Calculated properties

When a single Ru adatom on Ru(0001) with Cr in a quarter of its top layer is calculated with RPBE (remark: not checked against measurements; functionals disagree on its spin; the added element's arrangement is assumed), the E_a for hopping along the fast-diffusion direction is 0.597 eV.

When a single Cu adatom on Cu(111) at an Cl coverage of 0.25 ML is calculated with r2SCAN+rVV10 (remark: not checked against measurements; the added element's arrangement is assumed), the E_a for hopping along the fast-diffusion direction is 0.254 eV.